DFT results

MgBiS2Br in C2/m; r2SCAN shifted to the HSE06 gap; direct absorption onset at α = 1 μm⁻¹: 3.16 eV; calculated offset of the absorption onset above the band gap: 0.14 eV; direct absorption onset at α = 10 μm⁻¹: 3.52 eV; absorption coefficient at 589 nm from direct transitions: 0.00 per μm; ideal solar cell efficiency for a 0.5 μm thick absorber with direct absorption only: 2.9 %
SnTi2Zn2O7 in Cmcm; r2SCAN shifted to the HSE06 gap; direct absorption onset at α = 1 μm⁻¹: 3.69 eV; calculated offset of the absorption onset above the band gap: 0.17 eV; direct absorption onset at α = 10 μm⁻¹: 4.16 eV; absorption coefficient at 589 nm from direct transitions: 0.00 per μm; ideal solar cell efficiency for a 0.5 μm thick absorber with direct absorption only: 0.5 %
FeLa2LiO6 in R-3; r2SCAN+U shifted to the HSE06 gap; direct absorption onset at α = 1 μm⁻¹: 2.90 eV; calculated offset of the absorption onset above the band gap: 0.23 eV; direct absorption onset at α = 10 μm⁻¹: 3.06 eV; absorption coefficient at 589 nm from direct transitions: 0.00 per μm; ideal solar cell efficiency for a 0.5 μm thick absorber with direct absorption only: 5.4 %
NaLaSe2O6 in P2_1/c; r2SCAN shifted to the HSE06 gap; direct absorption onset at α = 1 μm⁻¹: 5.34 eV; calculated offset of the absorption onset above the band gap: 0.29 eV; direct absorption onset at α = 10 μm⁻¹: 5.80 eV; absorption coefficient at 589 nm from direct transitions: 0.00 per μm; ideal solar cell efficiency for a 0.5 μm thick absorber with direct absorption only: 0.0 %
Eu6TeO12 in R-3; r2SCAN shifted to the HSE06 gap; direct absorption onset at α = 1 μm⁻¹: 3.25 eV; calculated offset of the absorption onset above the band gap: 0.04 eV; direct absorption onset at α = 10 μm⁻¹: 3.35 eV; absorption coefficient at 589 nm from direct transitions: 0.00 per μm; ideal solar cell efficiency for a 0.5 μm thick absorber with direct absorption only: 2.5 %
paraelectric NbLiO3 in R-3c; r2SCAN shifted to the HSE06 gap; direct absorption onset at α = 1 μm⁻¹: 4.11 eV; calculated offset of the absorption onset above the band gap: 0.17 eV; direct absorption onset at α = 10 μm⁻¹: 4.25 eV; absorption coefficient at 589 nm from direct transitions: 0.00 per μm; ideal solar cell efficiency for a 0.5 μm thick absorber with direct absorption only: 0.0 %
H2Si2O3 in R-3; r2SCAN+rVV10 shifted to the HSE06 gap; direct absorption onset at α = 1 μm⁻¹: 8.81 eV; calculated offset of the absorption onset above the band gap: 0.72 eV; direct absorption onset at α = 10 μm⁻¹: 8.99 eV; absorption coefficient at 589 nm from direct transitions: 0.00 per μm; ideal solar cell efficiency for a 0.5 μm thick absorber with direct absorption only: 0.0 %
CmP3O9 in C2221; r2SCAN shifted to the HSE06 gap; direct absorption onset at α = 1 μm⁻¹: 7.59 eV; calculated offset of the absorption onset above the band gap: 0.36 eV; direct absorption onset at α = 10 μm⁻¹: 9.16 eV; absorption coefficient at 589 nm from direct transitions: 0.00 per μm; ideal solar cell efficiency for a 0.5 μm thick absorber with direct absorption only: 0.0 %
Li3MnFe2B3O9 in P1; r2SCAN+U shifted to the HSE06 gap; direct absorption onset at α = 1 μm⁻¹: 4.17 eV; calculated offset of the absorption onset above the band gap: 0.64 eV; direct absorption onset at α = 10 μm⁻¹: 5.90 eV; absorption coefficient at 589 nm from direct transitions: 0.00 per μm; ideal solar cell efficiency for a 0.5 μm thick absorber with direct absorption only: 0.1 %
Sr4SCl6 in P4_2/nmc; r2SCAN+rVV10 shifted to the HSE06 gap; direct absorption onset at α = 1 μm⁻¹: 5.29 eV; calculated offset of the absorption onset above the band gap: 0.08 eV; direct absorption onset at α = 10 μm⁻¹: 5.82 eV; absorption coefficient at 589 nm from direct transitions: 0.00 per μm; ideal solar cell efficiency for a 0.5 μm thick absorber with direct absorption only: 0.0 %
ScCeS3 in Pnma; r2SCAN shifted to the HSE06 gap; direct absorption onset at α = 1 μm⁻¹: 2.82 eV; calculated offset of the absorption onset above the band gap: 0.00 eV; direct absorption onset at α = 10 μm⁻¹: 4.23 eV; absorption coefficient at 589 nm from direct transitions: 0.00 per μm; ideal solar cell efficiency for a 0.5 μm thick absorber with direct absorption only: 6.0 %
tetragonal perovskite TiBaO3; r2SCAN shifted to the HSE06 gap; direct absorption onset at α = 1 μm⁻¹: 3.77 eV; calculated offset of the absorption onset above the band gap: 0.46 eV; direct absorption onset at α = 10 μm⁻¹: 4.12 eV; absorption coefficient at 589 nm from direct transitions: 0.00 per μm; ideal solar cell efficiency for a 0.5 μm thick absorber with direct absorption only: 0.3 %
PtK2O3 in P6_3/mcm; r2SCAN shifted to the HSE06 gap; direct absorption onset at α = 1 μm⁻¹: 4.08 eV; calculated offset of the absorption onset above the band gap: 0.37 eV; direct absorption onset at α = 10 μm⁻¹: 4.71 eV; absorption coefficient at 589 nm from direct transitions: 0.00 per μm; ideal solar cell efficiency for a 0.5 μm thick absorber with direct absorption only: 0.0 %
NASICON-type KSn2P3O12; r2SCAN shifted to the HSE06 gap; direct absorption onset at α = 1 μm⁻¹: 6.53 eV; calculated offset of the absorption onset above the band gap: 0.73 eV; direct absorption onset at α = 10 μm⁻¹: 7.01 eV; absorption coefficient at 589 nm from direct transitions: 0.00 per μm; ideal solar cell efficiency for a 0.5 μm thick absorber with direct absorption only: 0.0 %
CaUO2(SeO3)2 in P-1; r2SCAN shifted to the HSE06 gap; direct absorption onset at α = 1 μm⁻¹: 3.83 eV; calculated offset of the absorption onset above the band gap: 0.13 eV; direct absorption onset at α = 10 μm⁻¹: 4.45 eV; absorption coefficient at 589 nm from direct transitions: 0.00 per μm; ideal solar cell efficiency for a 0.5 μm thick absorber with direct absorption only: 0.3 %
Cs3AtCl2 in P-3m1; r2SCAN+rVV10 shifted to the HSE06 gap; direct absorption onset at α = 1 μm⁻¹: 4.37 eV; calculated offset of the absorption onset above the band gap: 0.07 eV; direct absorption onset at α = 10 μm⁻¹: 5.43 eV; absorption coefficient at 589 nm from direct transitions: 0.00 per μm; ideal solar cell efficiency for a 0.5 μm thick absorber with direct absorption only: 0.0 %
NpNa2K3O6 in C2/m; r2SCAN shifted to the HSE06 gap; direct absorption onset at α = 1 μm⁻¹: 3.39 eV; calculated offset of the absorption onset above the band gap: 0.09 eV; direct absorption onset at α = 10 μm⁻¹: 4.42 eV; absorption coefficient at 589 nm from direct transitions: 0.00 per μm; ideal solar cell efficiency for a 0.5 μm thick absorber with direct absorption only: 1.0 %
AlMgLa3Se7 in P6_3; r2SCAN+rVV10 shifted to the HSE06 gap; direct absorption onset at α = 1 μm⁻¹: 3.23 eV; calculated offset of the absorption onset above the band gap: 0.34 eV; direct absorption onset at α = 10 μm⁻¹: 3.56 eV; absorption coefficient at 589 nm from direct transitions: 0.00 per μm; ideal solar cell efficiency for a 0.5 μm thick absorber with direct absorption only: 2.2 %
K5IO6 in C2/m; r2SCAN shifted to the HSE06 gap; direct absorption onset at α = 1 μm⁻¹: 4.41 eV; calculated offset of the absorption onset above the band gap: 0.86 eV; direct absorption onset at α = 10 μm⁻¹: 5.11 eV; absorption coefficient at 589 nm from direct transitions: 0.00 per μm; ideal solar cell efficiency for a 0.5 μm thick absorber with direct absorption only: 0.0 %
RbCaUBr6 in P-31c; r2SCAN+U shifted to the HSE06 gap; direct absorption onset at α = 1 μm⁻¹: 3.31 eV; calculated offset of the absorption onset above the band gap: 0.01 eV; direct absorption onset at α = 10 μm⁻¹: 3.61 eV; absorption coefficient at 589 nm from direct transitions: 0.00 per μm; ideal solar cell efficiency for a 0.5 μm thick absorber with direct absorption only: 1.9 %
Mn3FeP4O16 in Pm; r2SCAN+U shifted to the HSE06 gap; direct absorption onset at α = 1 μm⁻¹: 2.81 eV; calculated offset of the absorption onset above the band gap: 0.04 eV; direct absorption onset at α = 10 μm⁻¹: 3.13 eV; absorption coefficient at 589 nm from direct transitions: 0.00 per μm; ideal solar cell efficiency for a 0.5 μm thick absorber with direct absorption only: 6.0 %
Pt2MgK2O6 in C2/m; r2SCAN shifted to the HSE06 gap; direct absorption onset at α = 1 μm⁻¹: 3.97 eV; calculated offset of the absorption onset above the band gap: 0.23 eV; direct absorption onset at α = 10 μm⁻¹: 4.12 eV; absorption coefficient at 589 nm from direct transitions: 0.00 per μm; ideal solar cell efficiency for a 0.5 μm thick absorber with direct absorption only: 0.0 %
C3H5NS2 in P-1; r2SCAN+rVV10 shifted to the HSE06 gap; direct absorption onset at α = 1 μm⁻¹: 3.93 eV; calculated offset of the absorption onset above the band gap: 0.10 eV; direct absorption onset at α = 10 μm⁻¹: 4.25 eV; absorption coefficient at 589 nm from direct transitions: 0.00 per μm; ideal solar cell efficiency for a 0.5 μm thick absorber with direct absorption only: 0.1 %
MgRb2Br3Cl in Immm; r2SCAN+rVV10 shifted to the HSE06 gap; direct absorption onset at α = 1 μm⁻¹: 5.57 eV; calculated offset of the absorption onset above the band gap: 0.20 eV; direct absorption onset at α = 10 μm⁻¹: 6.45 eV; absorption coefficient at 589 nm from direct transitions: 0.00 per μm; ideal solar cell efficiency for a 0.5 μm thick absorber with direct absorption only: 0.0 %
MoLiP2O7 in P2_1; r2SCAN+U shifted to the HSE06 gap; direct absorption onset at α = 1 μm⁻¹: 4.51 eV; calculated offset of the absorption onset above the band gap: 0.65 eV; direct absorption onset at α = 10 μm⁻¹: 6.40 eV; absorption coefficient at 589 nm from direct transitions: 0.00 per μm; ideal solar cell efficiency for a 0.5 μm thick absorber with direct absorption only: 0.0 %
InPdLiF6 in P4_2nm; r2SCAN shifted to the HSE06 gap; direct absorption onset at α = 1 μm⁻¹: 4.23 eV; calculated offset of the absorption onset above the band gap: 0.04 eV; direct absorption onset at α = 10 μm⁻¹: 4.35 eV; absorption coefficient at 589 nm from direct transitions: 0.00 per μm; ideal solar cell efficiency for a 0.5 μm thick absorber with direct absorption only: 0.0 %
AuFrCl4 in C2/c; r2SCAN+rVV10 shifted to the HSE06 gap; direct absorption onset at α = 1 μm⁻¹: 3.16 eV; calculated offset of the absorption onset above the band gap: 0.13 eV; direct absorption onset at α = 10 μm⁻¹: 3.44 eV; absorption coefficient at 589 nm from direct transitions: 0.00 per μm; ideal solar cell efficiency for a 0.5 μm thick absorber with direct absorption only: 3.0 %
NH4FrF2 in Pnma; r2SCAN shifted to the HSE06 gap; direct absorption onset at α = 1 μm⁻¹: 7.55 eV; calculated offset of the absorption onset above the band gap: 0.35 eV; direct absorption onset at α = 10 μm⁻¹: 8.38 eV; absorption coefficient at 589 nm from direct transitions: 0.00 per μm; ideal solar cell efficiency for a 0.5 μm thick absorber with direct absorption only: 0.0 %
C11H16O2 in P2_1; r2SCAN+rVV10 shifted to the HSE06 gap; direct absorption onset at α = 1 μm⁻¹: 4.85 eV; calculated offset of the absorption onset above the band gap: 0.05 eV; direct absorption onset at α = 10 μm⁻¹: 5.76 eV; absorption coefficient at 589 nm from direct transitions: 0.00 per μm; ideal solar cell efficiency for a 0.5 μm thick absorber with direct absorption only: 0.0 %
Cu2FeF9 in P-3m1; r2SCAN+U shifted to the HSE06 gap; direct absorption onset at α = 1 μm⁻¹: 3.14 eV; calculated offset of the absorption onset above the band gap: 0.05 eV; direct absorption onset at α = 10 μm⁻¹: 3.33 eV; absorption coefficient at 589 nm from direct transitions: 0.00 per μm; ideal solar cell efficiency for a 0.5 μm thick absorber with direct absorption only: 3.2 %
CrInMnO4 in Imma; r2SCAN+U shifted to the HSE06 gap; direct absorption onset at α = 1 μm⁻¹: 3.69 eV; calculated offset of the absorption onset above the band gap: 0.27 eV; direct absorption onset at α = 10 μm⁻¹: 4.27 eV; absorption coefficient at 589 nm from direct transitions: 0.00 per μm; ideal solar cell efficiency for a 0.5 μm thick absorber with direct absorption only: 0.7 %
CsCmMo2O8 in Pccm; r2SCAN shifted to the HSE06 gap; direct absorption onset at α = 1 μm⁻¹: 4.95 eV; calculated offset of the absorption onset above the band gap: 0.01 eV; direct absorption onset at α = 10 μm⁻¹: 5.07 eV; absorption coefficient at 589 nm from direct transitions: 0.00 per μm; ideal solar cell efficiency for a 0.5 μm thick absorber with direct absorption only: 0.0 %